Simulation summary

With DFT-LDA, we obtain for tetragonal Hf₂PtPb in P4/mmm, No. 123 (remark: doubtful: it includes the strain energy of another functional's geometry) an energy relative to the composition-weighted average of Hf₃Pb and Pt₃Pb in their Pm3̄m forms of -323.9 meV/atom.

With HSE, we obtain for a neutral Ga vacancy defect (6-fold site) in triclinic SrZn₃Ga₉ in P1̄, No. 2 (26-atom supercell, referenced to the pure elements) (remark: doubtful: it includes the strain energy of another functional's geometry) a formation energy E_f of 0.20 eV.

Calculations on the (110) surface of MnCu2In in Fm-3m (6.5 Å film) with r²SCAN+rVV10 yield a work function of 4.58 eV.

With r²SCAN+D3(BJ), we obtain for rhombohedral Mg₃Ag₄Al in R3̄m, No. 166 an electronic density of states near the Fermi level (within about 0.4 eV) of 0.251 states/eV per atom.

Calculations on the (001) surface of MgRuO4 in P21/c (5.0 Å film) with HSE (remark: doubtful: this k-mesh is coarse for a metal) yield an E_vac − E_CBM of 5.13 eV.

With PET-OMat-S (machine-learned potential), we obtain for a neutral interstitial C atom in rhombohedral PdCu in R3̄m, No. 166 (Pd-rich limit, 32-atom supercell) a formation energy E_f of 1.65 eV.

With PET-OMAD-S (machine-learned potential), we obtain for the (010) surface of ZrPdGe in P21/m (5.9 Å film) a surface energy σ of 2.09 J/m².

Calculations on a Zn substitutional on Ta in baddeleyite-type TaNO (substitution level 1/8) with r²SCAN yield a substitutional energy of 8.06 eV.

With HSE, we obtain for the (001) surface of In2VO5 in Cmcm (5.1 Å film) an ionisation energy of 4.41 eV.

With DFT-LDA, we obtain for a (010)-oriented monoclinic AuAsTe surface in Cm, No. 8 (8.0 Å thick film) an electronic density of states near the Fermi level (within about 0.2 eV) of 0.359 states/eV per atom.

Calculations on orthorhombic YIrGa in Pnma, No. 62 with HSE yield an electronic density of states near the Fermi level (within about 0.4 eV) of 0.463 states/eV per atom.

With r²SCAN, we obtain for the (110) surface of Ru4PdSi5 in P4/mmm (6.2 Å film) a work function of 4.92 eV.

Calculations on neutral Al on the As site in triclinic In₂Al₂AsSb₃ in P1, No. 1 (32-atom supercell, referenced to the pure elements) with rev-vdW-DF2 (remark: doubtful: it includes the strain energy of another functional's geometry) yield a formation energy E_f of 2.09 eV.

Calculations on orthorhombic In₄AlP₄Sb in Imm2, No. 44 with PET-OMat-S (machine-learned potential) yield a bulk modulus of 57 GPa.

With PET-MAD-S 1.6 (machine-learned potential), we obtain for Cl substituting for C (site 2 of 3) in Nb8C3N5 in Amm2 (1 in 6) a substitutional energy of 1.62 eV.

With AM05, we obtain for neutral Pd on the Pt site (site 2 of 4) in tetragonal Pt₉Pd₂Au in P4/mmm, No. 123 (supercell of 24 atoms) an electronic density of states near the Fermi level (within about 0.4 eV) of 1.518 states/eV per atom.

With HSE, we obtain for neutral Au on the Sn site in monoclinic Sr₃Au₂Sn₂ in C2/m, No. 12 (supercell of 28 atoms) an electronic density of states near the Fermi level (within about 0.4 eV) of 0.383 states/eV per atom.

Calculations on a neutral Ni vacancy in Ir3NiB3 in R-3 (28-atom cell, from the pure elements) with r²SCAN yield a formation energy E_f of 1.61 eV.

Calculations on orthorhombic Zn₂CuAg₁₂ in Immm, No. 71 with GGA-PBEsol yield a cell volume per atom of 16.0 Å³ per atom.

Calculations on a (101̄0)-oriented hexagonal NbAuSe₂ surface in P6₃/mmc, No. 194 (8.9 Å thick film) with optB88-vdW yield a calculated energy band gap of 0.00 eV.

Calculations on a vanadium substitutional on Ti in hexagonal ScTiNi in P6̄2m, No. 189 (substitution level 1/9) with r²SCAN yield a substitutional energy of 0.40 eV.

With r²SCAN+D3(BJ), we obtain for a neutral Al vacancy defect in cubic Zn₇Al in Fm3̄m, No. 225 (supercell of 32 atoms) (remark: doubtful) an electronic density of states near the Fermi level (within about 0.4 eV) of 0.311 states/eV per atom.

Calculations on monoclinic Fe₃Co₃Pt₂Ni₂ in Pm, No. 6 with v2-sregTM yield an electronic density of states near the Fermi level (within about 0.4 eV) of 0.765 states/eV per atom, a spin polarization ratio near the Fermi energy of -55.96 % and a largest local spin magnetic moment μ_spin of 2.842 Bohr magnetons.

With rev-vdW-DF2, we obtain for a (010)-oriented monoclinic PtPdTeSe₃ surface in Pc, No. 7 (12.0 Å thick film) a work function of 4.85 eV.

Calculations on rhombohedral IrPdPtAgO₆ in R3, No. 146 with optB86b-vdW yield a cell volume per atom of 11.8 Å³ per atom.

Calculations on a two-dimensional (2D) nanosheet of rhombohedral chromium trichloride (1 monolayer) with mBEEF yield a largest local spin magnetic moment μ_spin of 3.007 Bohr magnetons.

Calculations on neutral Si on the Zn site (4-fold site) in orthorhombic MgZn₃Si₂O₈ in Imm2, No. 44 (28-atom supercell, referenced to the pure elements) with HSE yield a formation energy E_f of 2.90 eV.

With HSE, we obtain for a Sn substitutional on Al in tetragonal UPd₅Al₂ in I4/mmm, No. 139 (25% Sn doping) an electronic density of states near the Fermi level (within about 0.4 eV) of 0.218 states/eV per atom, a spin polarization ratio near the Fermi energy of 14.03 %, a total spin moment m_s of the cell of 4.16 Bohr magnetons and a largest local spin magnetic moment μ_spin of 1.928 Bohr magnetons.

Calculations on an In substitutional on Si in modified spinel magnesium orthosilicate (substitution level 1/4) with HSE yield an a-axis lattice constant of 5.806 Å, a length of lattice vector b of 11.68 Å, a c-axis length of 8.398 Å, a mean distance between the dopant and its 4 nearest neighbours of 2.027 Å and a relative change in volume per atom of 5.835 %.

Calculations on a neutral Ca vacancy defect (6-fold site) in rhombohedral CaPdNi₂ in R3̄m, No. 166 (36-atom supercell, referenced to the pure elements) with r²SCAN yield a formation energy E_f of 3.56 eV.

Calculations on a (101̄0)-oriented rhombohedral In₅Sn surface in R32, No. 155 (6.6 Å thick film) with HSE (remark: doubtful: it includes the strain energy of another functional's geometry) yield a surface energy σ of 0.34 J/m².

Calculations on a Lu substitutional on Sc in cubic Sc₂RuNi in Fm3̄m, No. 225 (substitution level 1/16) with GGA-PBEsol yield an electronic density of states near the Fermi level (within about 0.4 eV) of 0.449 states/eV per atom.